Sc5Se4 (I4/m) by BEEF-vdW => DOS near E<sub>F</sub> (about ±0.4 eV) 0.864 states/eV per atom